Simulation summary

MoF6(g) + 6 Zn(C2H5)2(g) → Mo(s) + 6 Zn(C2H5)F(g) + 6 C2H4(g) + 3 H2(g) was studied in CCSD(T) with measured sublimation enthalpies, where its reaction enthalpy at 298 K equals 0.91 eV.
w-ZnO:Be with Be at 8.33% of cation sites ((0001) film, -3% epitaxial strain, one Zn44Be4O48 SQS supercell) was studied in r2SCAN+rVV10 (remark: this method missed its lab check), where its optical permittivity perpendicular to c equals 4.14 and its optical permittivity along c equals 4.37.
Within LAK ΔSCF on r2SCAN geometries, an In atom (with a share of the trapped electrons; neighbours O at 2.08, 2.13 and 2.17 Å; nearest metal In at 2.84 Å; 1.72 Å from the defect) at an O vacancy (charge 0; the missing O was bonded to 2 In and 2 Zn; nearest metals In at 1.7 Å, In at 2.2 Å, Zn at 2.2 Å, Zn at 2.6 Å and In at 3.4 Å) in amorphous 4:2:3 indium-gallium-zinc oxide (remark: not checked against measurements; a learned potential made the glass) is found to have a core-level In 3d binding-energy shift (relative to its element's mean in the defect-free film) of -0.32 eV.
Within PBEsol on rescaled r2SCAN geometries, a free-standing 0.59 nm thick (001) film of TaAs (space group I41md) (4 atomic layers, unlike faces with the top one Ta-terminated) (remark: this method missed its lab check on elements' work functions) is found to have a work function (mean of the top and bottom faces) of 4.44 eV.